At the r²SCAN level, Cd<sub>13</sub>K<sub>2</sub>Mg<sub>4</sub> (R3m) shows a formation energy of -0.09 eV/atom. At the GGA-PBE level, B<sub>6</sub>EuW<sub>2</sub> (Immm) shows a formation energy of -0.41 eV/atom. At the r²SCAN+rVV10 level, arsenic triiodide (Pnma) shows a formation energy of -0.17 eV/atom. As measured, AsI3 (R-3) has a formation enthalpy of -58.2 kJ/mol (298 K). At the r²SCAN level, V4Ru3Ge (Im-3m) (no spin) shows a formation energy of -0.15 eV/atom. At the r²SCAN level, CdTi<sub>4</sub>Zn (P4/mmm) (no spin) shows a formation energy of -0.12 eV/atom. At the GGA-PBE level, cobalt chloride (R-3m) shows a formation energy of -0.61 eV/atom. As measured, CoCl2 (R-3m) has a formation enthalpy of -313 kJ/mol (CdCl2 type). At the r²SCAN+rVV10 level, CuFeO<sub>4</sub>Si (I-4) shows a formation energy of -1.90 eV/atom. According to r²SCAN, CoIr<sub>2</sub>Pd<sub>2</sub> (R-3m) has a formation energy of 0.01 eV/atom. At the r²SCAN level, Ga<sub>2</sub>TiZn<sub>3</sub> (P4/mmm) shows a formation energy of -0.26 eV/atom. According to r²SCANh, lithium indium molybdate (C2/c) has a formation energy of -2.11 eV/atom. At the r²SCAN+rVV10 level, Cl<sub>6</sub>PdPt<sub>2</sub> (P2<sub>1</sub>/c) shows a formation energy of -0.63 eV/atom. According to GGA-PBE, ReCoB (Pnma) has a formation energy of -0.28 eV/atom. At the r²SCAN+rVV10 level, CsBiS2 (P21/m) shows a formation energy of -0.90 eV/atom. According to r²SCAN, Tm3Lu3PtBi2 (P-62m) has a formation energy of -0.81 eV/atom. At the r²SCAN level, scheelite-type AgTcO4 (I41/a) shows a formation energy of -1.23 eV/atom. According to r²SCAN, LuRh3In2 (P6/mmm) has a formation energy of -0.41 eV/atom.